First-principles data

compound  case  theory  remark  energy of the reaction end point, taking the isolated charge-neutral passivated site plus HF(g) as zero [eV]
Ga dangling bond with two As and one O back-bond near the Al2O3/Ga-terminated GaAs(001) interface  0.8 Å into the GaAs from interface 1, the upper cation-terminated (001) face of GaAs against Al2O3, total charge 0, reaction: Ga-H + HF → Ga-F + H2  DFT-r2SCAN  one path at one site in one model; the products have a lower arrangement; not checked against measurements  -0.59